HSE06+MBD-FI (on r2SCAN+rVV10's structures) gives herzenbergite (SnS) (scheme: MBD-FI, parts: layers) a HSE06+MBD-FI exfoliation energy of 33.1 meV Å⁻².